Compound & Symmetry & System & Functional & d$_{max}$ from S to its first coordination shell [Å] & ΔV/V$_0$ [%] \\
\hline
monoclinic C$_{12}$H$_{24}$MnN$_6$O$_2$S$_4$ & P2$_1$/c & P = 2 GPa & r2SCAN+D3(BJ) & 1.629 & -9.566 \\